crystal, space group, system, theory, remark, result
monoclinic HfO2, P21/c, "N on O's site next to N on O's site, on the O site with 3 Hf neighbours at a mean 2.08 Å and the O site with 3 Hf neighbours at a mean 2.08 Å, net spin 2 μB at charge +2 and 1 μB at charge +1", DD-r²SCAN, "the spin is unsure; such barriers missed their lab check, and real ones can be far lower", "ΔE_b for electron capture, q = +2 (classical, from potential energy curves along the configuration coordinate) 1.30 eV; Marcus-theory energy barrier to electron capture, initial charge +2 0.98 eV"
amorphous gallium-zinc oxide (1:1 Ga:Zn), -, "O atom (bonded to 2 Ga and 1 Zn; 3.77 Å from the defect) at an O vacancy (charge 0; the missing O was bonded to 1 Ga and 2 Zn; nearest metals Ga at 1.5 Å, Zn at 1.8 Å, Zn at 2.1 Å, Ga at 2.8 Å and Ga at 3.3 Å)", DFT-r2SCAN, not checked against measurements; a learned potential made the glass; with the core hole its sign may differ, initial-state ΔBE(O 1s) vs. the O mean in the defect-free film -0.31 eV; initial-state chemical shift of the O 1s XPS binding energy from the same atom's defect-free value -0.02 eV
a single Pb adatom on bare RuAl(110), -, -, r²SCAN+rVV10, this method missed its lab check on metal adatoms; the program warned about an electronic state; the slab's magnetism may be an artefact, atomic adsorption energy with respect to the isolated atom (negative means binding) -4.184 eV
hydroxylated rutile SnO2(110) with 4.7 on-top OH and 4.7 bridging OH per square nanometre, -, "reaction OH* + phenol → OPh* + H2O (surface group's replacement), slab model with a 1.29 nm² lateral cell", r²SCAN+rVV10, not checked against measurements; sensitive to the slab's thickness, "adsorption energy before reaction (negative if bound) -0.88 eV; reaction energy with both reactants and products at infinite separation 0.05 eV; reaction energy at the most stable site found, from separated reactants to separated products -0.04 eV; reaction energy to the adsorbed product state, referenced to the separated reactants, before desorption -0.70 eV; energy of desorption of the gaseous product 0.74 eV"
amorphous In-Ga-Zn oxide (In:Ga:Zn = 5:1:6), -, "Zn atom (bonded to 4 O at 1.91 to 2.03 Å), defect-free, quenched sample 6", LAK on r²SCAN geometries, such values missed their lab check; a learned potential made the glass, ⁶⁷Zn quadrupole coupling C_Q (eQV_zz/h) 30.7 MHz
a bilayer of WSiGeN4 (N-Ge-N-W-N-Si-N from the bottom) on MoSi2N4 in AbBcBbA CaAbAaC stacking, -, "sites lettered from the bottom, anions in capitals, strained to a common lattice", DFT (LDA), not checked against measurements, energy of the valence band top measured from the vacuum level above -4.993 eV; CBM vs. vacuum (top surface) -3.480 eV
amorphous indium-zinc oxide (5:1 In:Zn), -, "O atom (bonded to 3 In and 1 Zn; 3.62 Å from the defect) at interstitial H (charge -1; as a hydroxyl; nearest metals Zn at 2.5 Å, Zn at 2.6 Å, In at 2.7 Å, In at 2.7 Å and In at 2.8 Å)", HSE06 on r²SCAN geometries, "such values missed their lab check; a learned potential made the glass; it may ionize in a larger cell; metals trap two of the electrons, and in HSE06 such forms are almost never as stable as charge +1; the sign means little, as η is near 1", ¹⁷O quadrupolar coupling constant C_Q -2.80 MHz
Rh, Fm-3m, "cleavage through a sheet of Ti on Rh sites in the (111) plane, 4.0 Ti per nm² or 1 per 4 primitive cells of the plane, neutral cell, cut between atomic planes 2.19 Å apart, with Ti on the relaxed surface after cleaving", DFT-r2SCAN, r2SCAN probably overstates the clean faces' magnetism, QTAIM atomic charge q(Ti) 1.47 e; shortest titanium-rhodium distance 2.61 angstrom; height of titanium relative to the outermost substrate atom -0.05 angstrom
transition state of the gas-phase protolysis Rh(EtCp)(CO)2 + HBr → RhBr(CO)2 + EtCpH, -, singlet path; EtCpH: 1-ethylcyclopentadiene, ωB97X-D3(BJ), -, breaking rhodium–carbon bond distance 2.23 angstrom; Rh–C Mayer BO (bond being broken) 1.62; breaking hydrogen–bromine bond distance 1.85 angstrom; H–Br Mayer BO (bond being broken) 0.44; length of the forming Rh–Br bond 3.44 angstrom; Mayer bond order between the bond-forming Rh and Br atoms 0.14
amorphous oxide with a metal composition of In:Ga:Zn = 1:3:2, -, "O atom (bonded to 3 Ga; to 1 In and 2 Ga without the defect; 2.54 Å from the defect) at interstitial H (charge -1; as H on metal; nearest metals Ga at 1.8 Å, In at 1.9 Å, Ga at 3.1 Å, Ga at 3.3 Å and Ga at 3.3 Å)", HSE06 on r²SCAN geometries, such values missed their lab check; a learned potential made the glass; usually not the lowest form at this charge; includes a lasting rearrangement of the glass, ¹⁷O quadrupolar coupling constant C_Q 3.76 MHz
"SiO2 (amorphous, dried, strained and exposed Si sites, 1.4 free OH/nm²)", -, "band of the bend of OH bonded to Si (one mode per cell) at the reacting site before the step O-H* + HfCl4 → O-HfCl3* + HCl, computational cell 1.5 nm² in area", r²SCAN+rVV10, "one small patch, and a learned potential made the glass", relative weight of the specified vibration in the band 70 %
amorphous oxide with a metal composition of In:Ga:Zn = 3:1:1, -, "In atom (bonded to 5 O; 3.48 Å from the defect) at an O vacancy holding two H (charge 0; as two H on metals; the missing O was bonded to 2 In and 1 Ga; nearest metals In at 1.8 Å, Ga at 2.0 Å, In at 2.9 Å, Zn at 3.1 Å and In at 3.3 Å)", HSE06 on r²SCAN geometries, "such values missed their lab check, which had only other elements; a learned potential made the glass; includes a lasting rearrangement of the glass", ¹¹⁵In nuclear quadrupole coupling constant (C_Q) -222 MHz